Calculated properties

* ordered Cd0.75Zn0.25S0.25Te0.75 (Amm2, no. 38), Vac_Zn×, 32 atoms per supercell, pure elements as reference: r2SCAN meta-GGA E_f 2.02 eV
* ordered Hf1.5Zr0.5CTe (P3m1, no. 156), N_i×, 32 atoms per supercell, pure elements as reference: DFT (PBEsol) E_f 1.00 eV